formula, symmetry, theory, remark, result
orthorhombic Al2NP, Pmn21, evGW0@r²SCAN, -, calculated band gap 1.57 eV
rhombohedral indium monotelluride (InTe), R3m, rev-vdW-DF2, without LO-TO splitting, highest zone-center phonon frequency 196 cm⁻¹